With r2SCAN+rVV10, we obtain for a surface Ni atom (bonded to 4 Si, and to Cl of the adsorbate; 0.2 Å above the adsorbate-free surface's top heavy atom; one of 2 alike) beside reacted MoOCl4 (split into Cl3MoO (on Ni and Si) and Cl (on Si)) on bare NiSi(010), in the setting Pnma, whose b is the shortest axis (coverage 0.89 per nm²) (remark: the thin slab distorts; the surface is metastable, as it has a lower form; other products may be lower) a length of the shortest nickel–silicon bond of 2.24 Å, a distance from Ni to its farthest bonded Si neighbor of 2.37 Å and an interatomic distance of the Ni-Cl bond (substrate to adsorbate) of 2.29 Å.